DFT results

Zr2Cu3 (P4/nmm) by DFT (r2SCAN) → resistivity times mean free path along worst axis 44.5 ×10⁻¹⁶ Ω m²
LiBa2AsO (P21/m) by r2SCAN+rVV10 → distance to the next valence band 0.07 eV
Sc3Zn9Ga2 (Immm) by DFT (r2SCAN) → absorption of a small sphere in water (400 to 700 nm) 14 μm²/μm³, absorption of a small sphere in water (700 to 1350 nm) 5.2 μm²/μm³
BaCo2O4 (Pmmn) by r2SCAN+U → shear modulus 56.7 GPa, Young's modulus 151 GPa, Poisson ratio 0.33, density 6.14 g/cm³, hydrostatic bulk modulus 149 GPa, universal anisotropy index 4.0
CuZnSeS (R3m) by DFT (r2SCAN) → field gradient Vzz (Cu) -1.35 ×10²¹ V/m², field gradient's asymmetry (Cu) 0.00, quadrupole coupling size (Cu) 7.18 MHz, highest NQR line (Cu) 3.59 MHz, field gradient Vzz (Zn) -0.87 ×10²¹ V/m², field gradient's asymmetry (Zn) 0.00
Sr2Ca3Pt2 (C2/m) by DFT (r2SCAN) → unscreened plasma energy of free electrons 2.28 eV, least unscreened plasma energy over polarisations 2.03 eV, lowest plasmon 7.08 eV, plasmonic quality −ε1/ε2 at 633 nm 0.56, sunlight absorbed by an opaque piece 42 %, daylight through a 10 nm film 46 %
Li4AgCrCl8 (Cmmm) by r2SCAN+U shifted to the HSE06 gap → refractive index at long wavelengths 1.81, electronic permittivity 3.28, refractive index at 589 nm 1.85, birefringence at long wavelengths 0.025, birefringence at 589 nm 0.028, Abbe number 22
CoPd4Pt3 (C2/m) by DFT (r2SCAN) → states at Fermi level with spin-orbit coupling 1.07 per eV per atom
RuRhPt (I4mm) by DFT (r2SCAN) → unscreened plasma energy of free electrons 7.75 eV, least unscreened plasma energy over polarisations 6.31 eV, plasmonic quality −ε1/ε2 at 633 nm 0.87, sunlight absorbed by an opaque piece 20 %, daylight through a 10 nm film 10 %, width of hyperbolic range 0.00 eV
V2RhAl2 (I4/mmm) by DFT (r2SCAN) → colour CIELAB (L*) 76, colour CIELAB (a*) -3, colour CIELAB (b*) 3, colour CIELAB (C*) 4
Rh2HfGe (Cmcm) by DFT (r2SCAN) → volume 15.8 Å³ per atom
MgIn2S4 (P-1) by r2SCAN+rVV10 → bulk over shear modulus 2.20, longitudinal sound speed 4.15 km/s, transverse sound speed 2.21 km/s, mean sound speed 2.47 km/s, Debye temperature 256 K, minimum lattice thermal conductivity 0.58 W/(m K)
Sc2Cr2Ge2C (I4/mmm) by DFT (r2SCAN) → field gradient Vzz (C) -0.53 ×10²¹ V/m², field gradient's asymmetry (C) 0.45
CaAg8 (I4/mmm) by DFT (r2SCAN) → reflectance (450 nm) 81 %, reflectance (550 nm) 83 %, reflectance (633 nm) 85 %, reflectance (650 nm) 85 %
MnZr4(PO4)6 (R-3) by r2SCAN+U → mean Bader basin volume (Mn) 12.3 Å³, mean Bader basin volume (Zr) 10.2 Å³, mean Bader basin volume (P) 2.8 Å³, mean Bader basin volume (O) 16.9 Å³
CdBiSb (P1) by r2SCAN+rVV10 → width of hyperbolic range 0.00 eV, mean interband ε2 from 800 to 2500 nm 58
Mg6ZnFeO8 (Cmmm) by r2SCAN+U → electrons per atom (filled shells, Zn 3d) 9.9, band centre from the valence band top (filled shells, Zn 3d) -5.94 eV, electrons per atom (filled shells, Fe 3d) 6.2, band centre from the valence band top (filled shells, Fe 3d) -3.40 eV, electrons per atom (filled shells, O 2p) 5.5, band centre from the valence band top (filled shells, O 2p) -4.12 eV
PuCuAsO (P4/nmm) by DFT (r2SCAN) → nearest neighbours (Pu–O) 2.31 Å, nearest neighbours (Cu–As) 2.44 Å
Zr2Ru (Cmcm) by DFT (r2SCAN) → resistivity times mean free path along worst axis 19.4 ×10⁻¹⁶ Ω m²
Y5Rh4Ir (P4/mmm) by DFT (r2SCAN) → plasma frequency 3.76 eV, rms Fermi velocity 5.02 ×10⁵ m/s, resistivity times mean free path 19.7 ×10⁻¹⁶ Ω m², lowest plasma frequency 3.48 eV, highest plasma frequency 4.26 eV, resistivity times mean free path along best axis 16.3 ×10⁻¹⁶ Ω m²
La3Mg2 (I4/mmm) by DFT (r2SCAN) → mean Bader charge (La) 0.45 e, mean Bader charge (Mg) -0.68 e
Pd6ZnAs (P4/mmm) by DFT (r2SCAN) → interband ε2 (0.5 eV) 39, interband ε2 (0.75 eV) 46, interband ε2 (1 eV) 52, interband ε2 (1.25 eV) 47, interband ε2 (1.5 eV) 43, interband ε2 (2 eV) 33
TiTa2Si2 (P4/mbm) by DFT (r2SCAN) → electrons per atom (filled shells, Ti 3d) 2.9, band centre from the Fermi level (filled shells, Ti 3d) -2.01 eV, electrons per atom (filled shells, Ta 5d) 4.3, band centre from the Fermi level (filled shells, Ta 5d) -2.91 eV, electrons per atom (filled shells, Si 3p) 2.9, band centre from the Fermi level (filled shells, Si 3p) -4.38 eV
Ni2IrZn6 (P-3m1), 193Ir Mössbauer parameters by DFT (r2SCAN) → isomer shift against Ir metal (Ir) -0.54 mm/s
Zn3TeO6 (R3) by DFT (r2SCAN) → electron density of states mass 0.26 m_e, effective density of conduction states at 300 K 3.4e+18 per cm³, distance to the next conduction band 4.31 eV, hole mass 3.5 m_e, hole density of states mass 6.6 m_e, effective density of valence states at 300 K 4.3e+20 per cm³
Na3CrPu2Te6 (C2/m) by r2SCAN+rVV10 → site moments (Cr) 3.33 μB, site moments (Pu) 4.95 μB
C20H23N3O6S2 (P1) by r2SCAN+rVV10 → electron density of states mass 9.1 m_e, effective density of conduction states at 300 K 6.9e+20 per cm³, distance to the next conduction band 0.64 eV, hole mass 2.3 m_e, hole density of states mass 4.1 m_e, effective density of valence states at 300 K 2.1e+20 per cm³
neodymium oxyhydride (P4/nmm) by DFT (r2SCAN) → hole mass (in the ab plane) 0.82 m_e, hole mass (along c) 0.48 m_e
Cs2CaTa6Cl18 (R-3) by DFT (r2SCAN) → quadrupole coupling size (Ca) 0.352 MHz, highest NQR line (Ca) 0.075 MHz, field gradient Vzz (Ta) -18.7 ×10²¹ V/m², field gradient's asymmetry (Ta) 0.00, quadrupole coupling size (Ta) 1430 MHz, highest NQR line (Ta) 307 MHz
K2AsP2 (Fmmm) by r2SCAN+rVV10 → volume 28.9 Å³ per atom
C28H24Cl2CuN16O8 (P-1) by r2SCAN+rVV10 → energy of formation 0.05 eV per atom
CsCdScO3 (Cmcm) by DFT (r2SCAN) → r2SCAN gap without the coupling 3.07 eV